DFT results

the Σ33 (441)[1-10] symmetric tilt grain boundary in fcc Ir was studied in LAK + Landauer transport (remark: the same calculation in r2SCAN missed its lab check; may include another fault beside the boundary), where its Sharvin-corrected specific resistance equals 0.676 fΩ m², its average probability of electron reflection equals 57.1 % and its Landauer conductance per unit area equals 0.8442 ×10¹⁵ S/m². the Σ9 (110) twist grain boundary in fcc Rh was studied in LAK + Landauer transport (remark: the same calculation in r2SCAN missed its lab check), where its Sharvin-corrected specific resistance equals 0.403 fΩ m², its average probability of electron reflection equals 48.5 % and its Landauer conductance per unit area equals 1.206 ×10¹⁵ S/m². Within PBEsol+SOC + Landauer transport, the fault with a displacement of approximately [0.67 -0.67 0.5] that started as the 1/2[1 $\bar{1}$ 1] antiphase boundary on the (1 1 0) plane of CsCl-type IrAl (remark: the same calculation in r2SCAN missed its lab check on pure metals' clean boundaries; it slid to another displacement vector as it relaxed) is found to have a Sharvin-corrected specific resistance of 9.36 fΩ m², an average probability of electron reflection of 74.1 % and a Landauer conductance per unit area of 0.07919 ×10¹⁵ S/m². the Σ33 (714)[11-2] symmetric tilt grain boundary in bcc W was studied in PBEsol+SOC + Landauer transport (remark: the same calculation in r2SCAN missed its lab check), where its Sharvin-corrected specific resistance equals 1.52 fΩ m², its average probability of electron reflection equals 54.3 % and its Landauer conductance per unit area equals 0.3583 ×10¹⁵ S/m². the bcc Mo(110) / 35.6 O atoms per nm² / bcc Mo(110) junction (listed from the bottom up, close-packed rows parallel) was studied in r²SCAN + Landauer transport (remark: this method missed its lab check on sharp joins of pure metals; an idealized interface; a lower structure may exist), where its Sharvin-corrected specific resistance equals 16.4 fΩ m², its average probability of electron reflection equals 95.0 % and its Landauer conductance per unit area equals 0.05791 ×10¹⁵ S/m². the Σ99 (771)[1-10] symmetric tilt grain boundary in fcc Al was studied in r²SCAN + Landauer transport (remark: this method missed its lab check), where its Sharvin-corrected specific resistance equals 0.258 fΩ m², its average probability of electron reflection equals 26.1 % and its Landauer conductance per unit area equals 1.011 ×10¹⁵ S/m². Within PBEsol + Landauer transport, the Σ89 (850)[001] symmetric tilt grain boundary in fcc Cu (remark: the same calculation in r2SCAN missed its lab check) is found to have a Sharvin-corrected specific resistance of 0.126 fΩ m², an average probability of electron reflection of 12.8 % and a Landauer conductance per unit area of 1.016 ×10¹⁵ S/m².